DFT results

| crystal | symmetry | method | remark | energy of mixing ΔE$_{mix}$ (reference states: Pb$_{4}$MgS$_{5}$ and Pb$_{4}$MgSe$_{5}$, both in space group I4) [meV/atom] |
|---|---|---|---|---|
| triclinic MgPb$_{4}$S$_{2}$Se$_{3}$ | P1 | HSE | doubtful: it includes the strain energy of another functional's geometry | 1.023 |